Computed values

* cooperite (PtS), -4.5% (001) biaxial strain: r²SCAN+rVV10 energy relative to the unstrained cell 41.59 meV/atom, mean in-plane stress, positive in tension -8.121 GPa
* ordered Sn₀.₅Ge₀.₂₅Si₀.₂₅ (P4̄m2), +1% axial strain in the [001] direction: DFT-LDA energy relative to the unstrained cell 0.638 meV/atom, uniaxial stress, positive in tension 0.779 GPa
* Ni2Ga3 (P-3m1), -1% biaxial strain in the (0001) plane: PET-OMAD-S (machine-learned potential) energy relative to the unstrained cell 2.157 meV/atom, mean in-plane stress, positive in tension -2.567 GPa
* TiSiO₄ (I4̄m2), +1.2% axial strain in the [110] direction: rigid-ion Morse (force field) energy relative to the unstrained cell 1.239 meV/atom, uniaxial stress, positive in tension 3.248 GPa
* B1 NaF, +0.5% (001) biaxial strain: PET-MAD-S 1.6+D3(BJ) (machine-learned potential) energy relative to the unstrained cell 0.270 meV/atom, mean in-plane stress, positive in tension 0.704 GPa
* Ti₂AlC MAX phase (P6₃/mmc), -1.5% (0001) biaxial strain: SevenNet-l3i5 (machine-learned potential) energy relative to the unstrained cell 6.224 meV/atom, mean in-plane stress, positive in tension -4.894 GPa
* Pt (Fm-3m), -1.6% uniaxial strain along [110]: PET-OMat-S (machine-learned potential) energy relative to the unstrained cell 2.162 meV/atom, uniaxial stress, positive in tension -2.832 GPa
* delafossite CuAlO₂ (R3̄m), +0.5% (0001) biaxial strain: PET-OMAD-S (machine-learned potential) energy relative to the unstrained cell 0.511 meV/atom, mean in-plane stress, positive in tension 1.654 GPa
* B₂NP (Amm2), -4.5% [100] uniaxial strain, lateral dimensions fixed: DFT-LDA energy relative to the unstrained cell 33.16 meV/atom, uniaxial stress, positive in tension -21.82 GPa
* hcp Mg (P63/mmc), +1% biaxial strain in the (0001) plane: EAM (force field) energy relative to the unstrained cell 0.997 meV/atom, mean in-plane stress, positive in tension 0.671 GPa
* zinc-blende InP (F4̄3m), +1.5% (001) biaxial strain: GFN1-xTB (tight binding) energy relative to the unstrained cell 2.810 meV/atom, mean in-plane stress, positive in tension 1.124 GPa
* Be2C (Fm-3m), +1.6% biaxial strain in the (001) plane, other dimensions held: PET-OMAD-S (machine-learned potential) energy relative to the unstrained cell 5.868 meV/atom, mean in-plane stress, positive in tension 8.520 GPa
* GaAl₂P₃ (I4̄m2), -0.8% axial strain in the [001] direction: GFN1-xTB (tight binding) energy relative to the unstrained cell 0.284 meV/atom, uniaxial stress, positive in tension -0.527 GPa
* ZnO (F4̄3m), +1% axial strain in the [001] direction: PBE+D3(BJ) energy relative to the unstrained cell 0.241 meV/atom, uniaxial stress, positive in tension 0.673 GPa
* fluorite CdF2 (Fm-3m), +0.8% biaxial strain in the (001) plane: PET-OMAD-S (machine-learned potential) energy relative to the unstrained cell 0.988 meV/atom, mean in-plane stress, positive in tension 1.506 GPa
* fcc Ca (Fm3̄m), sheared by +3% between the [001] and [110] axes: MEAM (force field) energy relative to the unstrained cell 1.234 meV/atom, shear stress 0.303 GPa
* rutile GeO₂ (P4₂/mnm), +1% (001) biaxial strain: PET-OMAD-S (machine-learned potential) energy relative to the unstrained cell 2.035 meV/atom, mean in-plane stress, positive in tension 3.379 GPa
* Zr2Ag (I4/mmm), +1.5% biaxial strain in the (001) plane, other dimensions held: PET-OMat-S (machine-learned potential) energy relative to the unstrained cell 5.658 meV/atom, mean in-plane stress, positive in tension 2.752 GPa
* Si₂CSn (Fmm2), +2% axial strain in the [001] direction: r²SCAN energy relative to the unstrained cell 3.607 meV/atom, uniaxial stress, positive in tension 3.181 GPa
* AgCd (Pm-3m), +2.4% uniaxial strain along [111]: r²SCAN (remark: doubtful) energy relative to the unstrained cell 2.594 meV/atom
* wurtzite Si₀.₅Ge₀.₅, -1.6% (0001) biaxial strain: Tersoff (force field) energy relative to the unstrained cell 7.027 meV/atom, mean in-plane stress, positive in tension -3.378 GPa
* graphite (C) (P6₃/mmc), -4.5% [112̄0] uniaxial strain, lateral dimensions fixed: DFT-LDA energy relative to the unstrained cell 63.93 meV/atom, uniaxial stress, positive in tension -55.08 GPa
* CaC₂-I, -3% axial strain in the [110] direction: PET-OMat-S (machine-learned potential) energy relative to the unstrained cell 4.367 meV/atom, uniaxial stress, positive in tension -3.081 GPa
* beta-Mg₂Si, -2.4% (001) biaxial strain: r²SCAN+D3(BJ) energy relative to the unstrained cell 11.80 meV/atom, mean in-plane stress, positive in tension -3.847 GPa
* rutile SnO₂, -1% (001) biaxial strain: MACE-MPA-0 (machine-learned potential) energy relative to the unstrained cell 2.081 meV/atom, mean in-plane stress, positive in tension -2.698 GPa
* InAl₂P₂As (I4̄m2), (001)-plane biaxial strain: +3%, cell clamped out of plane: GFN1-xTB (tight binding) energy relative to the unstrained cell 18.31 meV/atom, mean in-plane stress, positive in tension 3.991 GPa
* layered hexagonal MgMoN₂, +2% (0001) biaxial strain: GGA-PBE energy relative to the unstrained cell 15.27 meV/atom, mean in-plane stress, positive in tension 11.85 GPa
* B3 BeSe, +1.5% [111] uniaxial strain, lateral dimensions fixed: GFN1-xTB (tight binding) energy relative to the unstrained cell 2.399 meV/atom, uniaxial stress, positive in tension 2.969 GPa
* CdO (Fm3̄m), +0.8% axial strain in the [111] direction: PET-MAD-S 1.6 (machine-learned potential) energy relative to the unstrained cell 0.375 meV/atom, uniaxial stress, positive in tension 1.175 GPa
* ordered AlP₀.₅As₀.₅ (P3m1), +3.6% (0001) biaxial strain: DFT-LDA energy relative to the unstrained cell 29.11 meV/atom, mean in-plane stress, positive in tension 5.835 GPa
* hcp Y, (0001)-plane biaxial strain: +1.5%, cell clamped out of plane: PET-OMat-S (machine-learned potential) energy relative to the unstrained cell 3.658 meV/atom, mean in-plane stress, positive in tension 1.182 GPa
* cubic BN, (001)-plane biaxial strain: -4.5%, cell clamped out of plane: GGA-PBE energy relative to the unstrained cell 78.37 meV/atom, mean in-plane stress, positive in tension -50.84 GPa